DFT results

When K₂PtC₂ in P3̄m1 is calculated with r²SCAN, the V/N is 23.7 Å3/atom.
We ran PBE on LiMnCoSi in F-43m and found that its computed energy gap is 0.00 eV.
We ran r²SCAN on Lu4HfTl3 in I4/mcm and found that its calculated density is 12.26 g/cc, its decomposition energy (negative if stable) is 15 meV atom⁻¹, its cohesive energy Ec is 4.04 eV/atom and its N(EF) is 0.56 per eV per atom.
When KV8O20 in Pmm2 is calculated with r2SCAN+U, the calculated density is 3.25 g/cc, the decomposition energy (negative if stable) is 21 meV atom⁻¹ and the N(EF) is 0.06 per eV per atom.
We ran r²SCAN on ScNiAl in P6̄2m (nonmagnetic calculation) and found that its V/N is 15.7 Å3/atom.
When SrGaPbH in P3m1 is calculated with r²SCAN, the V/N is 23.0 Å3/atom.
We ran PBE on CrIr₃ in Pm3̄m and found that its V/N is 13.9 Å3/atom.
We ran HSE06 with spin-orbit coupling on PdGa2S4 in P21/c and found that its computed energy gap is 2.59 eV.
We ran r2SCAN+rVV10 on KCu2ClF5 in Cc and found that its maximum local magnetic moment is 0.93 μB, its spontaneous magnetization is 0.00 T and its energy advantage of parallel spin alignment over the best alternative arrangement is -48 meV per magnetic atom.
We ran r2SCANh on Lu₃AlO₆ in R3̄ and found that its computed energy gap is 5.91 eV.
When NaBe2F5 in Cm is calculated with HSE06, the computed smallest direct band-gap energy Eg,dir is 8.95 eV.
We ran r²SCAN on Na3Mg2HgAs3 in P4/nmm and found that its calculated density is 4.30 g/cc, its decomposition energy (negative if stable) is 35 meV atom⁻¹, its cohesive energy Ec is 2.36 eV/atom and its N(EF) is 0.022 per eV per atom.
When Th₃Ge₂ in P4/mbm is calculated with PBE, the calculated density is 10.51 g/cc, the decomposition energy (negative if stable) is -36 meV atom⁻¹, the cohesive energy Ec is 5.96 eV/atom and the N(EF) is 0.92 per eV per atom. As measured, Th3Ge2 (P4/mbm) has a density of 10.54 g/cm³ (Th3Si2 type, X-ray).
We ran HSE06 on Bi₂S₃ in Pnma and found that its computed smallest direct band-gap energy Eg,dir is 1.83 eV. In experiments on Bi2S3 (Pnma), the smallest direct gap is 1.7 eV (electrodeposited film).
We ran r2SCAN+rVV10 on Cu3Ti3I14 in P1 (remark: the magnetic order is undecided) and found that its net magnetization is 0.05 μB per atom.
We ran r²SCAN on K₂FeIO₆ in R3̄m and found that its energy advantage of parallel spin alignment over the best alternative arrangement is -74 meV per magnetic atom.